crystal, symmetry, theory, imaginary part of the interband dielectric function at 0.5 eV, imaginary part of the interband dielectric function at 0.75 eV, imaginary part of the interband dielectric function at 1 eV, imaginary part of the interband dielectric function at 1.25 eV, imaginary part of the interband dielectric function at 1.5 eV, imaginary part of the interband dielectric function at 2 eV
NiZrMg, Cmcm, r2SCAN, 57, 47, 34, 31, 31, 19